Simulation summary

Crystal	Space group	Functional	Result
MnCoB	Fmmm	r2SCAN	bulk modulus 201 GPa
Sr6Ni2ReO12	P1, no. 1	r2SCAN+U	energy of formation -2.46 eV per atom